Calculated properties

Crystal	Space group	System	Theory	Result
InAlSb2	I-42d	Mg on Al's site, in the growth that favours it most	r2SCAN+rVV10 with HSE06 band edges	defect formation energy of the 0 charge state for E_F at the valence band edge 0.85 eV; defect formation energy of the -1 charge state for E_F at the valence band edge 0.88 eV
tetragonal strontium magnesium tungstate (Sr2MgWO6)	#87	Li-on-Mg substitution (LiMg), in the growth that favours it most	r2SCAN with HSE06 band edges	defect formation energy of the +2 charge state for E_F at the valence band edge -0.45 eV; defect formation energy of the -1 charge state for E_F at the valence band edge 2.06 eV
Ba3SrZn2W2O12	R3m	W vacancy, site 3a at 0 0 0.87	r2SCAN with HSE06 band edges	number of unpaired spins in charge state -6 0.00
RhTeBr	P3m1	-	r2SCAN+rVV10	energy above hull (E_hull) 5 meV/atom; E_coh per atom 3.80 eV/atom; crystal density 6.83 g cm⁻³; energy of formation including the spin-orbit interaction -0.524 eV/atom